W2SSe2Te (P3m1, No. 156), +1.6% biaxial strain parallel to (0001) by r²SCAN+D3(BJ) → calculated E_gap 0.32 eV
YNi2P2 (Fddd, No. 70), at the lattice parameters of YNi2B2 by HSE06 → calculated E_gap 0.00 eV
FePt5 (Cmmm, No. 65), spins antiparallel between neighbouring (110) planes by N12 → calculated E_gap 0.00 eV
ZrMo2Se8 (P-3m1) by HSE03+SOC → calculated E_gap 0.44 eV
Cr4Ge2CN (P-3m1), spins ferromagnetic by v2-sregTM → calculated E_gap 0.00 eV
Cd2Zn3Se3Te2 (R3m, No. 160) by HSE06 → calculated E_gap 0.84 eV
orthorhombic WSnO4 by PBE0 → calculated E_gap 2.84 eV; vs measured: band gap = 1.7 eV (α (orthorhombic), indirect, approximate)
Hf2CAs (P6_3/mmc, No. 194), at the lattice parameters of Hf2CSb by HSE06 → calculated E_gap 0.00 eV
Ca2MgAg4Zn3 (P-4m2) by HSE06 → calculated E_gap 0.00 eV
AlBNP (C2/m) by HSE06 → calculated E_gap 2.12 eV
TiNbMo5 (Fmm2, No. 42) by HSE06 → calculated E_gap 0.00 eV
CH6N3O4Re (P-1, No. 2) by r²SCAN-L → calculated E_gap 3.55 eV